First-principles data

We ran r²SCAN on a 2D form of TiP2O6F2 (P-3m1) (3-layer-thick film) and found that its ionization energy is 8.2 eV.
We ran HSE06 on a (100) slab of SnSi4C2Ge3 (Imm2) (7.0 Å thick) and found that its ionization energy is 5.1 eV.
We ran r²SCAN on a (100) slab of BaZnTiSe4 (barium zinc titanium selenide) (P4/nbm) (16.3 Å thick) and found that its ionization energy is 6.1 eV.
We ran r²SCAN on a (100) slab of Ga2AsSb (Pmn2_1) (10.4 Å thick) and found that its ionization energy is 4.9 eV.
When a (001) slab of RaAg2SiSe4 (I222) (8.4 Å thick) is calculated with r²SCAN, the ionization energy is 5.2 eV.
We ran r²SCAN on a (110) slab of SnSi3C2Ge2 (Fmm2) (4.9 Å thick) and found that its ionization energy is 4.9 eV.
We ran PBEsol on a (110) slab of thortveitite-type Sc2Ge2O7 (5.1 Å thick) and found that its ionization energy is 7.2 eV.
When neutral Al_{Ga} in a sheet of GaAlSe3 (gallium aluminum selenide) (calculated in a cell of 60 atoms) is calculated with HISS, the ionization energy is 7.1 eV.